DFT results

rev-vdW-DF2 predicts that O loss from MoO2Br2* to give MoOBr2* and O* on the Si-terminated (112) facet of tetragonal-phase MoSi2 already carrying 5.6 I adatoms per nm² (simulation cell of 1.24 nm² in the surface plane) (remark: this method missed its lab check on clean surfaces' barriers; the barrier may be too high, as the path starts above the reactants' lowest state; the surface itself rearranges; the layer rearranges into a higher form than its reference, and a lower one may exist; the search may have missed a lower arrangement of the layer) has a transition-state energy relative to the gas-phase reactant of -1.08 eV and a TS energy shift, covered minus clean surface, gas-referenced of 1.68 eV.
RPBE//rev-vdW-DF2 gives the reaction Ru(CH2CHCH2)2(cod)* → Ru(CH2CHCH2)(cod)* + CH2CHCH2* on Ru(0001) precovered with 10.1 H per nm² (1.59 nm² cell, cod: 1,5-cyclooctadiene) (remark: the search may have missed a lower arrangement of the layer; any barrier to entering the layer is left out) a transition-state energy relative to the gas-phase reactant of 1.20 eV.
r²SCAN+rVV10//rev-vdW-DF2 gives the reaction Rh(cod)(Cp)* → Rh(cyclo[CCH2CH2CHCHCH2CH2CH])(Cp)* + H* on Rh(211) precovered with 11.2 H per nm² (1.78 nm² cell, cod: 1,5-cyclooctadiene) (remark: the same calculation in rev-vdW-DF2 missed its lab check on clean surfaces' barriers; the barrier may be too high, as the path starts above the reactants' lowest state; the slab's lower magnetic state isn't used) a transition-state energy relative to the gas-phase reactant of -2.06 eV and a TS energy shift, covered minus clean surface, gas-referenced of 1.38 eV.
optB88-vdW//rev-vdW-DF2 predicts that the reaction AlH3(N(CH3)3)* → AlH2(N(CH3)3)* + H* on Ir(111) precovered with 2.5 Me-amd per nm² (1.61 nm² cell, Me-amd: N,N'-dimethylacetamidinate) (remark: the same calculation in rev-vdW-DF2 missed its lab check on clean surfaces' barriers) has a transition-state energy relative to the gas-phase reactant of -2.97 eV.
RPBE//rev-vdW-DF2 gives the reaction HCOOH* → COOH* + H* on Mo(110) precovered with 2.9 (CH3)3CN per nm² (1.75 nm² cell) (remark: any barrier to entering the layer is left out) a transition-state energy relative to the gas-phase reactant of 0.13 eV.
RPBE//rev-vdW-DF2 predicts that the reaction Ni(tmeda)Cl2* → Ni(CH3N(CH2)CH2CH2N(CH3)CH3)Cl2* + H* on Ni/Si-terminated NiSi(111) precovered with 2.6 H per nm² (1.54 nm² cell, tmeda: tetramethylethylenediamine) (remark: only an estimate, as no saddle converged; may be bound too weakly, as this method favours another spin) has a transition-state energy relative to the gas-phase reactant of 2.38 eV.
RPBE//rev-vdW-DF2 predicts that the reaction PtCl2(CO)2* → PtCl(CO)2* + Cl* on Si-terminated PtSi(011) (axes b < a < c) precovered with 5.7 Cl per nm² (simulation cell of 1.58 nm² in the surface plane) (remark: the saddle has no imaginary mode on a rigid slab; the surface itself rearranges; the saddle is mainly another motion than the bond's breaking) has a transition-state energy relative to the gas-phase reactant of 3.62 eV.
rev-vdW-DF2 predicts that SiI3CH3* → CH3* + SiI3* on HfSi(210) (Si-term., b < c < a) (remark: this method missed its lab check; it probably has a faster way to split; only an estimate, as no saddle converged) has a transition-state energy relative to the gas-phase reactant of -1.64 eV.